Computed values

We ran PBE on BeHg₂Zn₂O₅ (No. 12) and found that its mean distance between the beryllium site and the 6 closest atoms is 2.179 Å.